B3LYP gives tin zirconium titanium oxide (Sn₂ZrTiO₆) [P4mm, No. 99] a calculated Eg of 3.20 eV.
DFT (PBE) gives Si₅C₃Ge₂ [R3m, No. 160] a mean atomic volume of 15.1 Å³ per atom.
DFT (PBEsol) predicts that barium potassium sulfide (BaK₂S₂) [P3̄m1, No. 164] has an elastic stiffness c33 of 33.60 GPa, an elastic stiffness c44 of 16.90 GPa, a Poisson's ratio νH in the Hill approximation of 0.288, a longitudinal acoustic velocity (polycrystalline average) of 3.974 km/s, a vt (polycrystal) of 2.167 km/s and a θD from elastic constants of 227.4 K.
r2SCAN meta-GGA predicts that L12 ScAl₃ has a near-Fermi-level density of states (DOS, window half-width ≈ 0.2 eV) of 0.301 states/eV per atom and a mean Fermi velocity ⟨vF⟩ of 7.840 10⁵ m/s.